| Crystal | Symmetry | Case | Theory | Remark | Result |
|---|---|---|---|---|---|
| molybdenum-electrode stack, Mo(110)/a-Al2O3/Mo(110), with one oxygen vacancy | - | in a-Al2O3, 5.7 Å from the outermost atomic plane of the electrode at interface 2, coordinated by 2 Al, 8.9×10¹³ cm⁻² | LAK | one site in one model; unstable Bader basins | Bader electrons gained by the electrode from the defect 0.02 |
| amorphous InZnO_x (In/Zn = 1/2) | - | H atom (neighbours Zn at 1.55 Å (which has 3 O), In at 2.20 Å (5 O); nearest O at 2.35 and 2.44 Å) at interstitial H (charge -1; as H on metal; nearest metals Zn at 1.5 Å, In at 2.2 Å, Zn at 2.5 Å, In at 2.6 Å and Zn at 2.8 Å) | HSE06 on r²SCAN geometries | such values missed their lab check, which had only other elements; a learned potential made the glass; usually not the lowest form at this charge; includes a lasting rearrangement of the glass | quadrupolar coupling C_Q(²H) 0.080 MHz; electric field gradient asymmetry parameter 0.13 |
| tetragonal GeSi3 | P-4m2, No. 115 | point defect Rh_Si, ordered alloy, Wyckoff position 1c coordinated by 4 Si atoms at 2.36 Å on average | r²SCAN with HSE06 band edges | this method missed its lab check on levels | E_ZPL (hole capture, initial charge 0) 0.50 eV |
| ring fragment cyclo[CH2CH2CH2CH2CHCH] adsorbed on the Al-terminated Al3Ti(110) facet | - | - | RPBE//rev-vdW-DF2 | the same calculation in rev-vdW-DF2 missed its lab check | adsorption energy (negative values indicate binding) 0.16 eV; energy of formation from CH4(g) and H2(g) 6.18 eV |
| non-crystalline Ga2O3 | - | O atom (bonded to 3 Ga; to 4 Ga without the defect; 2.93 Å from the defect) at an O vacancy (charge +2; the missing O was bonded to 3 Ga; nearest metals Ga at 2.4 Å, Ga at 2.4 Å, Ga at 3.0 Å, Ga at 3.2 Å and Ga at 3.5 Å) | r²SCAN | not checked against measurements; a learned potential made the glass; includes a lasting rearrangement of the glass; without the cell's charged background, about 0.2 eV higher per unit of positive charge; with the core hole its sign may differ | initial-state chemical shift of the O 1s binding energy from its mean in the defect-free film 0.34 eV; O 1s binding energy shift in the initial-state approximation, relative to the same atom without the defect -0.07 eV |
| cubic Al3Sc (scandium trialuminide) | Pm-3m, No. 221 | stoichiometric compound | PBEsol + transition-state theory with r²SCAN vibrations | the same calculation in r2SCAN missed its lab check on diffusion in compounds; a lower path may exist | Ea of the net-transport (non-tracer) diffusivity of Al at 300 °C 2.27 eV; log10 D_Al (cm²/s) at 100 °C, net transport, not tracer -32.1; log10 D_Al (cm²/s) at 300 °C, net transport, not tracer -21.4; log10 D_Al (cm²/s) at 400 °C, net transport, not tracer -18.4 |
| BN | F-43m | W on B's site, neutral, 1 unpaired electron | r²SCAN | - | separation between the tungsten atom and each of its 2 nearest nitrogen atoms 1.87 Å; distance from W to each of its 3rd to 4th closest N neighbors 1.94 Å |
| otherwise H-covered Ge(110) | - | reaction NH3(g) → NH2* + H* (dissociative adsorption) at two bonded surface atoms (bare Ge and bare Ge), 1.36 nm² cell | r²SCAN+rVV10 | - | new N-Ge bond length in the product 1.86 Å; new H-Ge bond length in the product 1.54 Å |
| the gas-phase dissociative electron attachment e⁻ + LaCl3 → LaCl2⁻ + Cl | - | - | PBE0-D3(BJ)//ωB97X-D3(BJ) | not checked against measurements | minimum energy thermochemically required for the reaction at 0 K 4.11 eV |
| silicon dangling bond back-bonded to three silicon atoms near the interface of Al2O3 with Si(001) | - | 0.9 Å into the Si from interface 1, the upper (001) face of Si against Al2O3, total charge 0, reaction: Si-H + HF → Si-F + H2 | RPBE | one path at one site in one model; the bonds that change differ from those named; not checked against measurements | activation energy of the forward reaction 1.63 eV; barrier height for the reverse reaction 1.59 eV; reaction energy 0.04 eV |
| hexagonal AlN (aluminum nitride) | P63mc, No. 186 | N recoil, wurtzite phase, primary knock-on atom with 4 Al nearest neighbors, 192-atom simulation cell, T = 0 K, initial velocity ~3° from antiparallel to the vector to one of them, 68° from the vector to a nearest neighbor and 106° from the c-axis, aimed 1.4 Å wide of the N atom 4.1 Å ahead, one 22.6 eV recoil event | r²SCAN molecular dynamics | - | PKA kinetic energy at t = 26.63 fs 5.11 eV; PKA kinetic energy at t = 38.9 fs 3.34 eV; PKA kinetic energy at t = 58.54 fs 1.02 eV; PKA kinetic energy at t = 89.65 fs 0.15 eV; PKA kinetic energy at t = 129.98 fs 0.20 eV; PKA kinetic energy at t = 195.15 fs 0.08 eV |
| a-Si3N4 slab terminated by NH2 (4.3 nm⁻²) and NH (4.3 nm⁻²) | - | reaction N-H* + Mo(NMe2)4 → N-Mo(NMe2)3* + HNMe2 (Mo(NMe2)4 = tetrakis(dimethylamido)molybdenum) at a full inhibitor layer of acetylacetone (enol) (bound by Hacac + NH2* → C5H7O2* + NH3; 3.4 per nm²), lateral cell area: 1.16 nm² | HSE06-D3(BJ)//r²SCAN+rVV10 | not checked against measurements; from a constrained structure, not a true saddle; its edge-sharing tetrahedra may be unusually reactive; its electronic state is in doubt; one patch of a glass that a learned potential made; the slab has a lower form | transition-state energy relative to the separated reactants 7.00 eV; transition-state energy relative to the adsorbed state 7.55 eV; ETS(inhibited) − ETS(uninhibited), each at its best site 7.20 eV |
| NiAl(110) with 4.3 F per nm² on its terrace | - | etch step *AlF2 + *F → AlF3(g) (the Al is an adatom, and takes F from the terrace), lateral cell area of 0.92 nm² | rev-vdW-DF2//r²SCAN+rVV10 | not checked against measurements | ΔEr for forming the separated products 0.94 eV; reaction energy with the adsorbed products as the final state -0.73 eV; desorption energy of the gaseous reaction product 1.67 eV; energy change to the adsorbed product in its lowest-energy binding mode found -0.98 eV; energy cost of releasing the gaseous product from its lowest adsorbed form found 1.92 eV |
| CHNH2 on N/Ti-terminated TiN(100) | - | - | rev-vdW-DF2 | - | shortest C–N bond length between adsorbate and surface 1.46 Å; shortest C–Ti bond length between adsorbate and surface 2.17 Å; shortest N–Ti bond length between adsorbate and surface 2.24 Å; d(C–H) in the adsorbate 1.11 Å; d(C–N) in the adsorbate 1.48 Å; d_max(N-H) within the adsorbate 1.03 Å |
| wurtzite AlN with Zn on 16.7% of the cation sites and Si on 16.7% of the cation sites | - | (0001) film at +1% biaxial strain, one quasi-random Al32Zn8Si8N48 cell | r²SCAN | not checked against measurements | longitudinal wave velocity along the c axis at constant electric displacement 10.11 km s⁻¹ |
| amorphous Ta2O5 film with TiN(001) top and bottom electrodes | - | mean line of the regular Ti atoms inside the electrode in a stack | PBEsol ΔSCF on r²SCAN geometries | one small model of the interface | Ti 2p3/2 CEBE (zero at EF, scale calibrated to one measured line) 455.56 eV |